We ran r2SCAN+SOC on antiperovskite BiMg3N (remark: The undoped crystal's own electrons and holes change the coefficient by 10 μV/K or more up to 10¹⁸ per cm³ at 900 K, and the second set's often at heavier doping and lower temperature too. Those values hang on the gap, and on giving electrons and holes the same relaxation time. r2SCAN usually makes a gap too narrow. HSE06 gives these bands a gap of 0.80 eV) and found that its ratio of electrical conductivity to relaxation time at 600 K without doping is 0.0056 ×10¹⁸ per Ω m s and its ratio of electrical conductivity to relaxation time at 900 K without doping is 0.099 ×10¹⁸ per Ω m s.
We ran DFT (r2SCAN) on gamma-P3N5 (remark: without LO-TO splitting) and found that its top zone-centre optical mode is 1194 cm-1.